Calculated properties

direct dissociation of SiC* to adsorbed C and adsorbed Si over Rh(211)
functional: rev-vdW-DF2
d_TS(C-Si), breaking bond: 2.23 Å
rigid-slab imaginary frequency at the first-order saddle point, given as a positive number: 21 cm-1
total net Bader charge of the adsorbed species in the TS geometry: 0.13 e
ZPE(TS) − ZPE(reactant state): -0.04 eV

Cl-covered Ru(0001) at a coverage of 11.9 Cl atoms/nm², starting from the clean surface, removal of one surface atom as RuCl3(g), 0.76 nm^2 surface supercell
functional: rev-vdW-DF2//r2SCAN+rVV10
remark: not checked against measurements; an upper bound
E_rem, lowest value among the sites found, any ligands sourced from the surface: 4.31 eV

fragmentation of vapor-phase SiCl2(AsH3) on electron capture into a structurally rearranged SiCl(AsH3)⁻ ion and a neutral chlorine atom
functional: B2GP-PLYP-D3(BJ)//ωB97X-D3(BJ)
remark: not checked against measurements
thermodynamic threshold energy at 0 K: 1.04 eV

splitting of adsorbed BHN(C(CH3)(NCH3))(CH3) into surface-bound BH and N,N'-dimethylacetamidinate fragments on the (111) face of copper, Me-amd: N,N'-dimethylacetamidinate
functional: harmonic transition-state theory on r2SCAN+rVV10//rev-vdW-DF2
remark: the same calculation in rev-vdW-DF2 missed its lab check on barriers
decadic logarithm of the forward rate coefficient in s⁻¹ at 200 °C: 1.8
decadic logarithm of the forward rate coefficient in s⁻¹ at 300 °C: 3.8
decadic logarithm of the forward rate coefficient in s⁻¹ at 400 °C: 5.2
300 °C reverse rate constant per site at unit coverages, log10(k/s⁻¹): 9.8

β-Si3N4, Ge-on-N substitution, +3 charge state, on the nitrogen site with 3 silicon neighbors between 1.73 and 1.74 Å
functional: DFT (r2SCAN)
remark: such values missed their lab check
initial-state N 1s BE shift vs. the perfect crystal (avg. of 2 atoms, 3.6 Å from defect center): 1.35 eV
initial-state N 1s core-level binding energy shift relative to the pristine crystal for an atom 4.4 Å from the defect center: 3.13 eV

single gas-phase pair of neutral Al and Hg atoms, lowest-energy state found, separate α and β spatial orbitals
functional: scalar-relativistic r2SCAN
⟨S²⟩ at 0.25 Å: 0.76
⟨S²⟩ at 0.3 Å: 0.75
⟨S²⟩ at 0.35 Å: 0.75
⟨S²⟩ at 0.4 Å: 0.76
⟨S²⟩ at 0.45 Å: 0.76
⟨S²⟩ at 0.5 Å: 0.76

low-density a-InGaZnO4 (ρ = 4.75 g/cm³), Ga atom (neighbours O at 1.86, 1.86 and 1.89 Å; H at 1.57 Å; nearest metal In at 2.97 Å; 1.57 Å from the defect) at an O vacancy holding one H (charge +1; as H on metal; the missing O was bonded to 2 In and 1 Ga; nearest metals Ga at 1.7 Å, In at 2.1 Å, Zn at 3.3 Å, In at 3.4 Å and In at 3.6 Å)
functional: DFT (r2SCAN)
remark: such values missed their lab check; a learned potential made the glass; includes a lasting rearrangement of the glass
⁷¹Ga quadrupole coupling C_Q (eQV_zz/h): -17.9 MHz
quadrupolar asymmetry parameter η_Q: 0.32

gallium zinc oxide (amorphous, 1 Ga per 2 Zn), O atom (bonded to 1 Ga and 3 Zn at 1.84 to 2.12 Å), defect-free, melt-quenched sample 2
functional: r2SCAN with semicore states
remark: such values missed their lab check; a learned potential made the glass
nuclear quadrupole coupling constant C_Q of ¹⁷O: -4.27 MHz